BaSrGa₄ in P2/m by SevenNet-0 (machine-learned potential) → lowest zone-centre optic mode frequency (negative when imaginary) 34.50 cm-1